Calculated properties

Crystal & Theory & Remark & Activation energy relative to the separately adsorbed reactants [eV] \\
\hline
conversion of adsorbed CH$_3$C(C)CHCCH$_3$ and adsorbed oxygen into adsorbed CH$_3$C(C)CHCCH$_2$ and adsorbed OH on Ru(0001) & RPBE//rev-vdW-DF2 & - & 1.44 \\
conversion of adsorbed NH$_2$ and adsorbed oxygen into adsorbed NH and adsorbed OH on Mo(110) & r²SCAN+rVV10//rev-vdW-DF2 & the same calculation in rev-vdW-DF2 missed its lab check & 1.00 \\